{"compound": "4H-SiC", "space_group": "P63mc", "system": "point defect La_C, 4H structure, off-center La_C(h) with charge +3 at 1 × 10²⁰ cm⁻³, phonon scattering by carriers excluded, direction-averaged", "method": "HSE06 (partly with r²SCAN force constants) + T-matrix and Boltzmann transport", "remark": "the same calculation in r2SCAN missed its lab check on dopants that give free carriers; the defect's scattering is probably a little low; from a small supercell, whose images affect the defect strongly", "lattice thermal conductivity at room temperature with a boundary scattering length of 20 nm [W m⁻¹ K⁻¹]": 20.9, "lattice thermal conductivity at room temperature with a boundary scattering length of 100 nm [W m⁻¹ K⁻¹]": 37.3, "lattice thermal conductivity at room temperature with a boundary scattering length of 1000 nm [W m⁻¹ K⁻¹]": 52.4}